Simulation summary

According to r2SCAN+rVV10, L11 CuPt has a calculated bandgap of 0.00 eV.
According to HSE06, PbGe2Si5 (space group Pmm2) (at 4 GPa) has a calculated bandgap of 0.33 eV.
According to HSE06, monoclinic TaInO4 has a calculated bandgap of 5.30 eV.
At the HSE06 level, TaPt3 (space group Pmmn) (on the lattice of TaAu3) shows a calculated bandgap of 0.00 eV.